Simulation summary

We ran HSE06 on a complex of Na substituting for Mg and H in an interstitial position in periclase (magnesium oxide) (charge -1, spin 1/2, about C3v symmetry, nucleus: Mg with 6 O at 1.98 to 2.12 Å, 3.53 Å from the atom with the most spin, mean of 3 alike) (remark: this charge is never the stable one) and found that its ²⁵Mg NQCC is -7.32 MHz, its η is 0.01 and its Voronoi spin population of the atom is 0.003 electrons.

When Mg on In's site next to Mo on In's site in bixbyite In2O3 in Ia-3 (charge +1, spin 1/2, on the In site with 6 O at a mean 2.18 Å and the In site with 6 O at a mean 2.19 Å, about C1 symmetry, nucleus: Mg with 5 O at 2.04 to 2.18 Å, part of the defect, 3.45 Å from the atom with the most spin) is calculated with HSE06, the ²⁵Mg NQCC is 8.28 MHz, the η is 0.55 and the Voronoi spin population of the atom is 0.001 electrons.